According to transition-state theory on RPBE, a single Rh atom adsorbed on a two-monolayer pseudomorphic Rh film on Cu(111) (remark: not checked against measurements; the adatom is partly embedded, or the surface buckles under it; probably depends on the cell's size; the added element's arrangement is assumed; the prefactor is assumed, and may be tenfold off) has a rate per path of hopping in the easiest direction (25 °C) of 6.5e+10 s⁻¹ and a rate per path of hopping in the easiest direction (100 °C) of 2e+11 s⁻¹.

According to r2SCAN meta-GGA, an H atom (neighbours In at 1.77 Å (which has 5 O), In at 2.28 Å (6 O); nearest O at 2.25 and 2.55 Å) at an O vacancy holding two H (charge 0; as two H on metals; the missing O was bonded to 2 In and 1 Zn; nearest metals Zn at 1.9 Å, In at 2.2 Å, In at 2.4 Å, Zn at 3.2 Å and In at 3.4 Å) in amorphous In-Zn-O with In:Zn = 5:1 (remark: such values missed their lab check, which had only other elements; a learned potential made the glass; the structure isn't a minimum in HSE06) has a quadrupole coupling C_Q of ²H of 0.046 MHz and a field-gradient asymmetry η of 0.39.

According to r2SCAN ΔSCF, an O atom (of a hydroxyl; neighbours In at 2.21 Å (which has 5 O), In at 2.22 Å (4 O); H at 0.987 Å; 0.99 Å from the defect) at interstitial H (charge -1; as a hydroxyl; nearest metals In at 2.5 Å, In at 2.6 Å, In at 2.8 Å, In at 3.0 Å and In at 3.3 Å) in amorphous In-Ga-O with In:Ga = 3:1 (remark: a learned potential made the glass; it may ionize in a larger cell; metals trap two of the electrons, and in HSE06 such forms are almost never as stable as charge +1; without the cell's charged background, about 0.2 eV higher per unit of positive charge) has a core-level O 1s binding-energy shift (relative to its element's mean in the defect-free film) of 1.28 eV.

At the r2SCAN ΔSCF on r2SCAN+rVV10 geometries level, a surface O atom (bonded to H and Ga, and to Ga of the adsorbate; 0.3 Å below the adsorbate-free surface's top heavy atom) beside the adsorbed product of the step O-GaEt2* + H2O → O-GaEt(OH)* + C2H6 (earlier: GaEt3 binds at O-H and loses Et as C2H6) on hydroxyl-terminated beta-Ga2O3 (010) surface carrying 5.8 OH/nm² at terminal sites and 5.8 OH/nm² at bridging sites (coverage 0.73 × 10¹⁴ cm⁻²) (remark: its lab check passed, but had no case like this; the product may have lower forms) shows a core-level O 1s binding energy (from the vacuum level of the adsorbate-free surface, calibrated to one measured line) of 537.88 eV, a core-level O 1s binding-energy shift (relative to the substrate's own line) of 2.14 eV, an initial-state part of the O 1s shift (relative to the substrate's own line) of 1.19 eV and a final-state (screening) part of the O 1s shift (relative to the substrate's own line) of 0.95 eV.

At the r2SCAN on HSE06 geometries level, the (V_B + Be_B) complex in h-BN (at the measured lattice, charge -1, spin 1/2, about C1 symmetry, nucleus: N with 2 B at 1.39 to 1.41 Å, with the most spin) shows a quadrupole coupling eQVzz/h of ¹⁴N of 4.43 MHz and a net spin on the atom (in its Voronoi cell) of 0.806 electrons.

At the r2SCAN meta-GGA level, an O atom (bonded to 1 In and 3 Zn; to 1 In and 4 Zn without the defect; 3.22 Å from the defect) at an O vacancy with one H 3.9 Å away (charge -1; as H on metal; the missing O was bonded to 1 In and 3 Zn; the metals nearest to the vacant site are Zn at 1.5 Å, Zn at 1.7 Å, Zn at 1.8 Å, Zn at 2.6 Å and Zn at 2.9 Å) in amorphous In-Zn oxide (In:Zn = 1:3) (remark: such values missed their lab check; a learned potential made the glass; metals trap two of the electrons, and in HSE06 such forms are almost never as stable as charge +1) shows a quadrupole coupling C_Q of ¹⁷O of -3.40 MHz and a field-gradient asymmetry η of 0.68.

At the CCSD(T) with measured sublimation enthalpies level, W(s) formation from WCl6(g) and 3 SiH4(g) with 3 SiCl2(g) and 6 H2(g) as by-products shows a reaction enthalpy at 298 K of -0.25 eV.

At the rev-vdW-DF2 on r2SCAN+rVV10 geometries level, the reaction Si-Si + H2 → Si-H + H-Si of one molecule with one Si-Si bond in amorphous Si40O70 (SiOₓ, x = 1.75) (bond with min. E_TS among those tested) (remark: barely checked against measurements; the glass is a bond-switching model; probably about 0.2 eV too low, to judge by coupled cluster on molecules) shows an activation barrier (from the molecule's lowest state beside the bond) of 2.51 eV.

According to G0W0@ωB97X-D3(BJ)//ωB97X-D3(BJ), gaseous SiMe3(OMe) (name: methoxytrimethylsilane) (remark: not checked against measurements) has a binding energy of occupied level 11 (counted from the highest, with levels of like energy grouped) of 22.1 eV, a binding energy of occupied level 12 (counted from the highest, with levels of like energy grouped) of 22.2 eV, a binding energy of occupied level 13 (counted from the highest, with levels of like energy grouped) of 23.1 eV and a binding energy of occupied level 14 (counted from the highest, with levels of like energy grouped) of 30.9 eV.

At the r2SCAN on r2SCAN+rVV10 geometries level, reacted H2S (split into SH (on Zn) and H (on O)) on bare wurtzite ZnO(10-10) surface (coverage 0.75 × 10¹⁴ cm⁻²) (remark: other products may be lower) shows a shift of the vacuum level by the adsorbate (relative to the adsorbate-free surface) of -0.13 eV.

According to r2SCAN+rVV10, wurtzite GaN alloyed with Lu at 33.3% of the cation sites (+2% biaxially strained (0001) film, disorder represented by a single Ga32Lu16N48 SQS, concerted polarization flip through the flat-layered hexagonal structure) has a mean travel of the anions relative to the cations of 1.054 Å and an effective charge of an anion over its travel of -3.11 e.

According to B3LYP-D4/C-PCM, aqueous-phase Si–N bond scission by F⁻/NH4⁺ in the SiN_x model cluster Si(NHSiH3)(OH)2-NHSiH3 (3 additional explicit water molecules, 1 M preassociated etchant, associative pathway) (remark: this method missed its lab check; ωB97M-V's Si-N barriers are far below those from measured etch rates) has a Gibbs energy rise at 25 °C (between the two points that set ωB97M-V's barrier) of 58.5 kJ/mol.

According to PBE0-D3(BJ) on r2SCAN+rVV10 geometries, the reaction Si-N + H2 → Si-H + H-N of one molecule with one Si-N bond in a-Hf2Si2O5N2 (cleavage of one 1.71 Å bond selected for a low-lying TS, attacked Si coordinated to 2 O and 2 N, departing N to 1 Si and 3 Hf at 84°, 123° and 134° relative to the cleaved bond) (remark: not checked against measurements; a learned potential made the glass; the search is unsure in glasses with a metal) has an energy of the molecule beside the bond before it reacts (relative to the free gas and the empty glass) of 0.02 eV.

According to r2SCAN+rVV10//rev-vdW-DF2, fluorine-assisted abstraction SiH4* + F* → SiH3* + HF* on Ir(211) precovered with 12.8 F per nm² (1.09 nm² surface supercell) (remark: the same calculation in rev-vdW-DF2 missed its lab check on clean surfaces' barriers; the layer rearranges into a higher form than its reference, and a lower one may exist; a pose with a barely broken bond is lower; an adsorbed state may be short-lived; it may split as it lands) has an activation barrier from the separately adsorbed reactants of 0.06 eV.

At the PBEsol ΔSCF on r2SCAN+rVV10 geometries level, a surface Si atom (bonded to H and 2 Si, and to O of the adsorbate; 1.4 Å below the adsorbate-free surface's top heavy atom) beside reacted SOCl2 (split into Cl2S (with no bond to the surface) and O (on Si)) on OH- and H-passivated Si(100)-2×1 (one of each per dimer, OH lining one side of the row and H the other) (coverage 0.85 × 10¹⁴ cm⁻²) (remark: its lab check passed, but had no case like this; the surface is metastable, as it has a lower form; other products may be lower) shows a core-level Si 2p3/2 binding energy (from the vacuum level of the adsorbate-free surface, calibrated to one measured line) of 104.73 eV and a core-level Si 2p3/2 binding-energy shift (relative to the substrate's own line) of 1.02 eV.

According to r2SCAN+rVV10 with HSE06 band edges, a W_Al center in ordered AlSb0.75As0.25 [No. 215] (ordered alloy, elemental reference states for all atomic chemical potentials) (remark: not checked against measurements) has a formation energy with Fermi level in mid gap of 3.96 eV and a most stable charge with Fermi level in mid gap of 1 e.

At the r2SCAN meta-GGA level, an In atom (bonded to 4 O; to 5 O without the defect; 2.61 Å from the defect) at an O vacancy (charge +2; the missing O was bonded to 2 In and 1 Ga; nearest metals In at 1.6 Å, Ga at 2.6 Å, In at 2.6 Å, Ga at 3.1 Å and Ga at 3.6 Å) in amorphous In-Ga-O with In:Ga = 1:2 (remark: not checked against measurements; a learned potential made the glass; includes a lasting rearrangement of the glass; without the cell's charged background, about 0.2 eV higher per unit of positive charge; with the core hole its sign may differ) shows an initial-state In 1s binding-energy shift (relative to its element's mean in the defect-free film) of 0.24 eV and an initial-state In 1s binding-energy shift (relative to the same atom without the defect) of 0.45 eV.

At the rev-vdW-DF2//r2SCAN+rVV10 level, the reaction Zr(NMe2)4 → Zr(NMe2)3* + NMe2* (dissociative adsorption) on bare α-Al2O3(0001) (1.37 nm² surface cell) (remark: not checked against measurements) shows an adsorption energy before reaction (negative if bound) of -5.91 eV and a reaction energy (from the separated reactants to the product, at the best site found) of -5.72 eV.

At the ωB97X-D3(BJ) level, the pre-reactive complex in the gas-phase reaction of TaF5 with CH3C(O)OH forming Ta(CH3C(O)O)F4 and HF (S = 0) shows a Ta-F distance (bond that the reaction breaks) of 1.95 Å, a Ta-F Mayer bond order (bond that the reaction breaks) of 0.78, a H-O distance (bond that the reaction breaks) of 1.00 Å, a H-O Mayer bond order (bond that the reaction breaks) of 0.88, a Ta-O distance (bond that the reaction forms) of 2.18 Å and a Ta-O Mayer bond order (bond that the reaction forms) of 0.45.

At the LAK on r2SCAN geometries level, an O atom (bonded to 3 Ga; 3.81 Å from the defect) at an O vacancy (charge 0; the missing O was bonded to 2 Ga and 1 Zn; nearest metals Zn at 1.5 Å, Ga at 1.9 Å, Ga at 2.4 Å, Ga at 2.9 Å and Zn at 3.2 Å) in amorphous Ga-Zn-O with Ga:Zn = 1:2 (remark: such values missed their lab check; a learned potential made the glass; includes a lasting rearrangement of the glass) shows a quadrupole coupling C_Q of ¹⁷O of 4.12 MHz.

At the r2SCAN+rVV10 level, wurtzite AlN with Mg on 6.25% of the cation sites and compensating vacancies on 2.08% of the N sites (stress-free, one quasi-random Al45Mg3N47 cell, lowest unconstrained path found for polarization reversal in 48 formula units) (remark: not checked against measurements) shows a switching barrier of 80.3 meV per formula unit.

According to DFT (PBEsol), an isolated Ir adatom on graphene under 1.5% biaxial tensile strain (remark: the same calculation in r2SCAN+rVV10 missed its lab check on barriers) has a hopping diffusion barrier in the easiest direction of 0.119 eV.

At the HSE06 hybrid DFT level, H interstitial close to the Si(001)/HfSiO4 interface (0.1 Å into the Si from interface 1, the upper (001) face of Si against HfSiO4, bonded to 1 O at charge +1, bonded to 1 Si at charge -1) (remark: one site in one model; includes a wider rearrangement of the stack; not converged with the cell's size; its depth differs with its charge; this method missed its lab check) shows a transition level above valence band of Si (+1/-1) of 1.04 eV, a transition level below conduction band of Si (+1/-1) of 0.09 eV, a transition level above valence band of amorphous HfSiO4 (+1/-1) of 3.80 eV and a transition level below conduction band of amorphous HfSiO4 (+1/-1) of 2.10 eV.

At the r2SCAN meta-GGA level, Ir diffusing by the vacancy mechanism in NbAl3 [No. 139] (Al-site substitutional–vacancy pair, vacancy also on the Al site) (remark: not checked against measurements) shows a solute-vacancy binding energy (positive if they attract) of -0.18 eV.

At the r2SCAN-D4//ωB97X-D3(BJ) level, the gas-phase reaction e + VCl3(NiPr2) → VCl3 + NiPr2⁺ + 2e with rearrangement of the cation (remark: not checked against measurements) shows a thermochemical threshold energy at 0 K of 7.73 eV.

According to HSE06//r2SCAN+rVV10, the reaction HF(g) → HF(surface, split or whole) on initially clean m-WO3(001) with an adsorbed HF density of 0.9 × 10¹⁴ cm⁻² (surface unit cell of 1.08 nm²) (remark: not checked against measurements) has a mean reaction energy (from zero up to this coverage) of -0.47 eV.

According to binary-encounter-Bethe (BEB) theory on G0W0 levels//ωB97X-D3(BJ), gaseous AlH2(OMe) (name: dihydrido(methoxo)aluminium) (remark: not checked against measurements) has a total electron-impact ionization cross section at 100 eV of 8.23 Å², a total electron-impact ionization cross section at 200 eV of 6.49 Å², a total electron-impact ionization cross section at 500 eV of 3.79 Å² and a total electron-impact ionization cross section at 1000 eV of 2.29 Å².

At the r2SCAN+rVV10 level, the etch step (*O)SiF3 + Cl(g) → *O• + SiClF3(g) (Cl• breaking the last Si-O back bond, from the Si side; once the site has reacted with 2 HF) on α-cristobalite SiO2(101) with 4.9 F per nm² (1.63 nm² cell) shows a Bader charge of the reacting Si atom at the transition state of 3.33 e, a Bader charge of the reacting O atom at the transition state of -1.12 e and a Bader charge of the reacting Cl atom at the transition state of -0.68 e.

According to PBEsol on HSE06 geometries, the (Zn_Sn + N_O) complex in cassiterite (SnO2) (charge 0, spin 1/2, about C1 symmetry, nucleus: O with 1 N at 1.34 Å, 1 Zn at 2.15 Å and 1 Sn at 2.27 Å, part of the defect, 1.34 Å from the atom with the most spin) (remark: the sign means little, as η is near 1) has a quadrupole coupling eQVzz/h of ¹⁷O of -10.9 MHz.

According to r2SCAN meta-GGA, a suspended (001)-oriented film, 1.14 nm in thickness, of TaP [No. 109] (asymmetric slab of 8 atomic layers, ordered H adlayer (9 atoms/nm²) on the Ta-terminated top surface) has a density of states at the Fermi level (per atom of the conductor) of 0.402 states/(eV atom).

According to r2SCAN meta-GGA, an O atom (bonded to 2 In and 1 Zn; 3.72 Å from the defect) at interstitial H (charge +1; as a hydroxyl; nearest metals Zn at 2.5 Å, Zn at 2.6 Å, Ga at 3.3 Å, Zn at 3.4 Å and In at 3.4 Å) in InGaZnO4 (amorphous, low density, 5.24 g/cm³) (remark: not checked against measurements; a learned potential made the glass; includes a lasting rearrangement of the glass; without the cell's charged background, about 0.2 eV higher per unit of positive charge; with the core hole its sign may differ) has an initial-state O 1s binding-energy shift (relative to its element's mean in the defect-free film) of -0.27 eV and an initial-state O 1s binding-energy shift (relative to the same atom without the defect) of -0.05 eV.

According to r2SCAN+rVV10, a regular Si-O bond near the interface of SiO2-covered polar GaN faces (1.3 Å into the amorphous SiO2 from interface 1, the Ga face, (0001), of GaN against SiO2, total charge 0, reaction: among the atoms of Si-O + HCl, a step that breaks O-H and forms O-H) (remark: one path at one site in one model; not checked against measurements) has an energy of the initial state relative to the neutral site alone and HCl in the gas of -1.58 eV and an energy of the final state relative to the neutral site alone and HCl in the gas of -1.78 eV.